Computed values

crystal  symmetry  case  functional  remark  result
BiNi₃  I4/mmm, #139  -  PBEsol  -  density of states within about 0.2 eV of the Fermi energy 0.872 states/eV per atom; ⟨v_F⟩ 3.328 10⁵ m/s; isotropic shear modulus μ (Hill approximation) 39.23 GPa; modulus of elasticity (Hill average) 108.9 GPa; elastic stiffness coefficient c11 213.6 GPa; elastic stiffness coefficient c12 134.4 GPa
LuNaSe₂  R-3m, #166  -  HSE06  -  computed band-gap energy 2.82 eV
BaBiLi  P6₃/mmc, #194  -  r2SCAN  -  directionally averaged hole effective mass (harmonic mean) 0.194 m_e; isotropic shear modulus μ (Hill approximation) 23.28 GPa; modulus of elasticity (Hill average) 55.12 GPa; elastic stiffness coefficient c11 64.95 GPa; elastic stiffness coefficient c12 11.09 GPa
Au₂CaGa₂Sr  P-3m1, #164  -1% [0001] uniaxial strain  LDA  -  computed band-gap energy 0.00 eV
FeV₆W  Amm2, #38  -  HSE06  -  computed band-gap energy 0.00 eV
CLaSi₂V₂  P4/mmm, #123  +2.4% shear, axes [100] and [001]  vdW-DF3-opt1  -  computed band-gap energy 0.00 eV
AlAs₄Ga₄N  R3m, #160  -  LDA  doubtful: it includes the strain energy of another functional's geometry  ΔH_f -0.31 eV per atom
Co₆GeV  P4/mmm, #123  -1% isotropic strain within the (001) plane  LDA  -  net magnetization 0.43 μB/atom
AlHfTi₃Zr₃  P3m1, #156  -  PET-OMAD-S (machine-learned potential)  without LO-TO splitting  ω_max(Γ) 293 cm^-1
AsAuP₂Ti₄  P-6m2, #187  -  MS1  -  computed band-gap energy 0.00 eV
Ge₄Ru₄Ti₃  Immm, #71  at the lattice parameters of Hf₃Ru₄Ge₄  r2SCAN  -  average nearest-neighbor distance 2.535 angstrom; avg. 1NN shell distance (Ti site) 2.898 angstrom
F₆MoTl  Fm-3m, #225  -  PBEsol  -  ΔH_f -2.34 eV per atom
MnBO3  R-3c  on the lattice of YbBO3  HSE06  -  computed band-gap energy 0.00 eV
inverse perovskite InNSc₃  -  pressure: 4.5 GPa  HSEsol  -  density of states within about 0.2 eV of the Fermi energy 0.364 states/eV per atom
Co₂PdPtSi₂  P-4m2, #115  -  HSE06  -  ΔH_f -0.36 eV per atom
CoCu₅Pt  R3m, #160  -1.2% isotropic strain within the (0001) plane  EAM (force field)  -  volume 11.9 A^3/atom